Calculated properties

BiSbNb2O8 [Cm], 2 + 2 superlattice; HSE06; mean atomic volume 13.9 A^3/atom
In2NTi2 [R-3m, rhombohedral]; PET-OMat-S (machine-learned potential); mean atomic volume 16.8 A^3/atom
L11 PtCu [R-3m]; PBEsol; heat of formation -0.16 eV per atom
MoPd2 [I4/mmm]; HSE06; computed band gap 0.00 eV
MnCoNi2 [P4/mmm]; rSCAN (remark: doubtful: it includes the strain energy of another functional's geometry); heat of formation -0.10 eV per atom
CaO6SrTi2 [P4/mmm, tetragonal], 1/1 superlattice; vdW-DF-cx; median ħω of optical transitions 5.467 eV
ScCoB2 [Amm2]; TASK; computed band gap 0.00 eV
C2CuRb [P4_2/mmc, tetragonal]; MS-PBEl (remark: doubtful); orientationally averaged effective hole mass (harmonic average) 1.163 mₑ
ZrScCu4Ag6 [Pmn21], 2 + 2 superlattice; r2SCAN; mean bond length at the Zr site for 16-fold coordination 3.054 Å
AgSbTe [Pnma]; PET-OMat-S (machine-learned potential); heat of formation -0.05 eV per atom
CrSCl (chromium thiochloride), sheet, 2L, parallel orientation, Cl eclipsing Cl; rVV10; largest local spin magnetic moment μ_spin 2.827 Bohr magnetons; interlayer binding energy of the bilayer 0.310 J/m2
Al10MoW [P321, trigonal], 2/2 superlattice; mBEEF; DOS within ~0.4 eV of E_F 0.180 states/eV per atom